Formula, Symmetry, Theory, 11 component of the elastic stiffness tensor in Voigt notation [GPa], 12 component of the elastic stiffness tensor in Voigt notation [GPa], 13 component of the elastic stiffness tensor in Voigt notation [GPa], 33 component of the elastic stiffness tensor in Voigt notation [GPa], 44 component of the elastic stiffness tensor in Voigt notation [GPa], 66 component of the elastic stiffness tensor in Voigt notation [GPa]
tetragonal Pd₅BiTe, #123, DFT (r2SCAN), 156, 97.8, 119, 143, 37.2, 6.1